Calculated properties

| compound | case | theory | remark | ΔE vs. wurtzite film [meV per formula unit] |
|---|---|---|---|---|
| planar-constrained hexagonal h-GaN with 8.33% of the cations replaced by Ca and 8.33% by Si | clamped to the wurtzite phase's (0001) plane at 0% biaxial strain, one quasi-random Ga40Ca4Si4N48 cell | r2SCAN meta-GGA | not checked against measurements | 540.5 |
| layered hexagonal (held flat) AlN with Zn on 16.7% of the cation sites and Hf on 16.7% of the cation sites | clamped to the wurtzite phase's (0001) plane at -2% biaxial strain, one quasi-random Al32Zn8Hf8N48 cell | r2SCAN+rVV10 | not checked against measurements | 455.2 |